Computed values

According to PET-OMat-S (machine-learned potential), Ti8Fe6CoIr in I4/mmm has a shear modulus (Hill average) of 78.57 GPa, a Young's modulus (Hill average) of 205.8 GPa, an elastic constant C11 of 279.9 GPa, an elastic constant C12 of 121.9 GPa, an elastic constant C13 of 131.3 GPa and an elastic constant C33 of 292.6 GPa.
At the PET-OMat-S (machine-learned potential) level, In5AlAs4Sb2 in Pmm2 shows a shear modulus (Hill average) of 24.24 GPa, a Young's modulus (Hill average) of 61.90 GPa, a Poisson's ratio (Hill average) of 0.277, a Vickers hardness (empirical estimate) of 3.660 GPa, a longitudinal speed of sound in a polycrystal of 3.906 km/s and a transverse speed of sound in a polycrystal of 2.169 km/s.
At the r2SCAN level, Rb2Sb2OSe3 in P1 shows a shear modulus (Hill average) of 5.76 GPa, a Young's modulus (Hill average) of 14.97 GPa, a Poisson's ratio (Hill average) of 0.298, a longitudinal speed of sound in a polycrystal of 2.227 km/s and a transverse speed of sound in a polycrystal of 1.194 km/s.
At the SevenNet-0 (machine-learned potential) level, Cu3POSe3 in Cm shows a shear modulus (Hill average) of 13.15 GPa, a Young's modulus (Hill average) of 35.42 GPa, a Poisson's ratio (Hill average) of 0.346, a longitudinal speed of sound in a polycrystal of 3.260 km/s, a transverse speed of sound in a polycrystal of 1.581 km/s and an elastic Debye temperature of 199.2 K.
At the MACE-MPA-0 (machine-learned potential) level, Pd2Bi in Cmc21 shows a shear modulus (Hill average) of 17.95 GPa, a Young's modulus (Hill average) of 50.73 GPa, a Poisson's ratio (Hill average) of 0.413, a longitudinal speed of sound in a polycrystal of 3.177 km/s, a transverse speed of sound in a polycrystal of 1.222 km/s and an elastic Debye temperature of 153.5 K.
At the PET-OMat-S (machine-learned potential) level, K2NiH4 in I4/mmm shows a shear modulus (Hill average) of 7.13 GPa, a Young's modulus (Hill average) of 18.49 GPa, an elastic constant C11 of 27.11 GPa, an elastic constant C12 of 10.54 GPa, an elastic constant C13 of 7.65 GPa and an elastic constant C33 of 30.03 GPa.
According to MACE-MPA-0 (machine-learned potential), HfTa4C4P in I4/mmm has a shear modulus (Hill average) of 176.1 GPa, a Young's modulus (Hill average) of 442.2 GPa, an elastic constant C11 of 521.5 GPa, an elastic constant C12 of 239.5 GPa, an elastic constant C13 of 124.5 GPa and an elastic constant C33 of 692.1 GPa.
At the SevenNet-0 (machine-learned potential) level, CeRhCoSnSi in Imm2 shows a shear modulus (Hill average) of 24.75 GPa, a Young's modulus (Hill average) of 68.16 GPa, a Poisson's ratio (Hill average) of 0.377, a longitudinal speed of sound in a polycrystal of 3.971 km/s, a transverse speed of sound in a polycrystal of 1.765 km/s and an elastic Debye temperature of 223.2 K.
At the PBEsol level, SrBa2As2 in P-3m1 shows a shear modulus (Hill average) of 13.58 GPa, a Young's modulus (Hill average) of 35.96 GPa, an elastic constant C11 of 54.95 GPa, an elastic constant C12 of 30.92 GPa and an elastic constant C13 of 22.48 GPa.
According to EAM (force field), FePd6Ni in P4/mmm has a shear modulus (Hill average) of 55.72 GPa, a Young's modulus (Hill average) of 152.3 GPa, an elastic constant C11 of 233.6 GPa, an elastic constant C12 of 169.1 GPa, an elastic constant C13 of 169.5 GPa and an elastic constant C33 of 232.1 GPa.
According to CHGNet 0.3.0 (machine-learned potential), Np2Pd2In in P4/mbm (remark: not the ground state; doubtful: it relaxed to a cell whose proportions differ from the given one's by over 8%) has a shear modulus (Hill average) of 14.08 GPa, a Young's modulus (Hill average) of 40.21 GPa, an elastic constant C11 of 106.7 GPa, an elastic constant C12 of 85.00 GPa, an elastic constant C13 of 86.56 GPa and an elastic constant C33 of 105.8 GPa.
According to MACE-MPA-0+D3(BJ) (machine-learned potential), SnIBr2 in C2/m has a shear modulus (Hill average) of 3.60 GPa, a Young's modulus (Hill average) of 9.40 GPa and a Poisson's ratio (Hill average) of 0.306.